formation of cyclo[C(CF3)CHC(CF3)OSiO]* and H* from cyclo[C(CF3)CHC(CF3)OSiHO]* on the Rh(111) facet by r2SCAN+rVV10//rev-vdW-DF2 (remark: the same calculation in rev-vdW-DF2 missed its lab check; the slab's lower magnetic state isn't used) => activation barrier from the adsorbed reactant 0.40 eV
Ga2O3 in the amorphous phase, O atom (bonded to 3 Ga at 1.84 to 1.97 Å), defect-free quenched configuration #2 by r2SCAN with semicore states (remark: such values missed their lab check; a learned potential made the glass; the sign means little, as η is near 1) => quadrupole coupling C_Q of ¹⁷O 3.70 MHz
the reaction Rh(acac)3* → Rh(acac)2* + acac* on Al/Rh-terminated RhAl(110), acac: acetylacetonate by RPBE//rev-vdW-DF2 (remark: this method puts whole depositions too far uphill) => reaction energy (each species adsorbed separately) -0.82 eV
Nb (Im-3m), Sb on Nb's site by r2SCAN (remark: the same calculation in PBEsol missed its lab check) => isotropic principal value of the elastic dipole (positive if it expands the crystal) 2.7 eV